Calculated properties

Q: What does r2SCAN+D3(BJ) give for Al2Te2ClBr [Cm, No. 8]?
A: The lowest optical phonon frequency at Γ (imaginary shown as negative) is 38.88 cm⁻¹.

Task: estimate the PBEsol result for Gd3ScC [Pm-3m] (on the lattice of Gd3ScO).
Answer: lowest optical phonon frequency at Γ (imaginary shown as negative) 77.93 cm⁻¹

Task: estimate the HISS+SOC result for Sr2CuInO3Se [P4/nmm].
Answer: lowest optical phonon frequency at Γ (imaginary shown as negative) -54.68 cm⁻¹

Task: estimate the PBEsol result for GaPO2Se2 [P1, No. 1].
Answer: lowest optical phonon frequency at Γ (imaginary shown as negative) 67.20 cm⁻¹, average electronic part of the relative permittivity 4.836 and long-wavelength refractive index n∞ averaged over polarisation directions 2.199

Q: What does HISS give for Pb5SnTe6 [C2/m]?
A: The lowest optical phonon frequency at Γ (imaginary shown as negative) is -33.97 cm⁻¹.

Task: estimate the r2SCAN result for In2Ba [Imma, No. 74] (+1.5% equibiaxial strain in (001), other strain components zero).
Answer: lowest optical phonon frequency at Γ (imaginary shown as negative) 58.98 cm⁻¹

Q: What does r2SCAN give for WO3 [P21/c] (+1.2% shear strain between [001] and [010])?
A: The lowest optical phonon frequency at Γ (imaginary shown as negative) is 57.07 cm⁻¹.

Task: estimate the PET-MAD-S 1.6+D3(BJ) (machine-learned potential) result for PtCl3I [C2/m, No. 12] (+2.4% equibiaxial strain in (001), other strain components zero).
Answer: lowest optical phonon frequency at Γ (imaginary shown as negative) 50.57 cm⁻¹

Task: estimate the rVV10 result for PtN2O2 [R-3m, No. 166] (remark: doubtful: it relaxed to a cell whose proportions differ from the given one's by over 8%).
Answer: lowest optical phonon frequency at Γ (imaginary shown as negative) 63.33 cm⁻¹

Task: estimate the PBEsol result for CsRb2BiF6 [R3].
Answer: lowest optical phonon frequency at Γ (imaginary shown as negative) 60.02 cm⁻¹, average electronic part of the relative permittivity 2.273, long-wavelength refractive index n∞ averaged over polarisation directions 1.508 and extraordinary minus ordinary refractive index -0.015

Q: What does PBEsol give for GaP [I4mm, No. 107]?
A: The lowest optical phonon frequency at Γ (imaginary shown as negative) is 219.1 cm⁻¹.

Task: estimate the HSE06 result for BiTiS2 [P-6m2, No. 187] (under +5.4% shear between [11-20] and [0001]).
Answer: lowest optical phonon frequency at Γ (imaginary shown as negative) 43.07 cm⁻¹

Task: estimate the PBEsol result for Pb2CuS3 [Immm].
Answer: lowest optical phonon frequency at Γ (imaginary shown as negative) 32.90 cm⁻¹

Task: estimate the LDA result for β-Sn.
Answer: lowest optical phonon frequency at Γ (imaginary shown as negative) 48.14 cm⁻¹

Task: estimate the PBEsol result for CuYOTe [P4/nmm, No. 129].
Answer: lowest optical phonon frequency at Γ (imaginary shown as negative) 59.71 cm⁻¹, average electronic part of the relative permittivity 9.592, lattice thermal conductivity at 300 K, averaged over x, y and z 1.749 W/mK, phonon thermal conductivity perpendicular to the c-axis at 300 K 2.186 W/mK, c-axis κ_lat at 300 K 0.874 W/mK and average lattice thermal conductivity of the isotopically pure crystal at 300 K 1.754 W/mK

Task: estimate the rev-vdW-DF2 result for Sc2Se3 [R-3m].
Answer: lowest optical phonon frequency at Γ (imaginary shown as negative) 64.52 cm⁻¹

Q: What does LDA give for CaSn2 [P-3m1] (+4.5% uniaxial strain along [11-20], other dimensions held)?
A: The lowest optical phonon frequency at Γ (imaginary shown as negative) is 118.0 cm⁻¹.

Q: What does r2SCAN+rVV10 give for 2H-MoTe2 [P63/mmc]?
A: The lowest optical phonon frequency at Γ (imaginary shown as negative) is 23.58 cm⁻¹.

Q: What does r2SCAN give for ZnCu3La4 [P4/mmm, No. 123] (at a pressure of 8 GPa)?
A: The lowest optical phonon frequency at Γ (imaginary shown as negative) is 41.87 cm⁻¹.

Q: What does r2SCAN give for L12 Pt3Mn [Pm-3m, No. 221] (+1% (111) biaxial strain)?
A: The lowest optical phonon frequency at Γ (imaginary shown as negative) is 113.6 cm⁻¹.

Task: estimate the r2SCAN result for Ca6Ge2O [Fm-3m, No. 225] (lattice fixed to that of Ca6Sn2O).
Answer: lowest optical phonon frequency at Γ (imaginary shown as negative) -74.99 cm⁻¹

Q: What does PBEsol give for Al5P2As3 [I-4m2, No. 119] (at a pressure of 1.5 GPa)?
A: The lowest optical phonon frequency at Γ (imaginary shown as negative) is 73.45 cm⁻¹, the average electronic part of the relative permittivity is 8.942 and the long-wavelength refractive index n∞ averaged over polarisation directions is 2.990.

Q: What does PET-OMat-S (machine-learned potential) give for Zn2HgCdSe4 [P3m1, No. 156] (at a pressure of 6 GPa)?
A: The lowest optical phonon frequency at Γ (imaginary shown as negative) is 13.43 cm⁻¹.

Q: What does PBEsol give for GaHg2AgTe4 [I-42m, No. 121] (+2.4% equibiaxial strain in (001), other strain components zero)?
A: The lowest optical phonon frequency at Γ (imaginary shown as negative) is 29.10 cm⁻¹.

Q: What does r2SCAN+rVV10 give for AlB2N3 [Cm, No. 8] (at a pressure of 10 GPa)?
A: The lowest optical phonon frequency at Γ (imaginary shown as negative) is 152.5 cm⁻¹, the lattice thermal conductivity at 300 K, averaged over x, y and z is 181.0 W/mK and the average lattice thermal conductivity of the isotopically pure crystal at 300 K is 189.8 W/mK.

Q: What does r2SCAN give for HfZr2C3 [P3m1] (+1.6% biaxial strain in the (0001) plane, other dimensions held)?
A: The lowest optical phonon frequency at Γ (imaginary shown as negative) is 82.58 cm⁻¹.

Task: estimate the Stillinger-Weber (force field) result for CdZnHgSe3 [Cc, No. 9] (uniaxial strain ∥ [010]: -1%).
Answer: lowest optical phonon frequency at Γ (imaginary shown as negative) 60.84 cm⁻¹

Task: estimate the PET-OMAD-S (machine-learned potential) result for scheelite ZrGeO4 (-0.8% (100) biaxial strain).
Answer: lowest optical phonon frequency at Γ (imaginary shown as negative) 159.8 cm⁻¹

Q: What does HSE06 give for LiNaTeO4 [I-4, No. 82] (uniaxial strain ∥ [110]: +1.6%)?
A: The lowest optical phonon frequency at Γ (imaginary shown as negative) is 142.5 cm⁻¹.

Q: What does HSE06 give for Ti2ZrVGe2 [P-4m2] (-0.5% biaxial strain in the (001) plane)?
A: The lowest optical phonon frequency at Γ (imaginary shown as negative) is 116.8 cm⁻¹.

Q: What does HSE12s give for LiScAuAl [F-43m]?
A: The lowest optical phonon frequency at Γ (imaginary shown as negative) is 175.2 cm⁻¹.

Task: estimate the r2SCAN result for Cd2MgS2Se [Imm2, No. 44] (at a pressure of 3 GPa).
Answer: lowest optical phonon frequency at Γ (imaginary shown as negative) 44.77 cm⁻¹